Crystal; Symmetry; Theory; Density ρ [g/cm^3]; avg. NN distance rNN [Å]; Lattice constant a [Å]; Length of lattice vector b [Å]; Lattice parameter c [Å]; Average nearest-neighbor distance at the 12-coordinate Ti site [Å]
TiMoB4; Pmmm; PBEsol; 6.114; 1.949; 3.042; 3.178; 5.255; 2.361